Calculated properties

cyclo[C(CHCH3)CHCHCHCH]* + O* → cyclo[C(CHCH2)CHCHCHCH]* + OH* on Ru(10-11) / harmonic transition-state theory on RPBE//rev-vdW-DF2 / 200 °C forward rate constant per site at unit coverages, log10(k/s⁻¹) -0.6 / 300 °C forward rate constant per site at unit coverages, log10(k/s⁻¹) 1.7 / 400 °C forward rate constant per site at unit coverages, log10(k/s⁻¹) 3.3 / log10 of the reverse rate coefficient in s⁻¹ per surface site at 300 °C, for unit coverages of the reacting species 4.5
CH2NC* dissociation into CH2* and CN* on Mo(110) / harmonic transition-state theory on RPBE//rev-vdW-DF2 / log10 kf(200 °C) in s⁻¹ 7.1 / log10 kf(300 °C) in s⁻¹ 8.2 / log10 kf(400 °C) in s⁻¹ 8.9 / log10 of the reverse rate coefficient in s⁻¹ per surface site at 300 °C, for unit coverages of the reacting species -3.8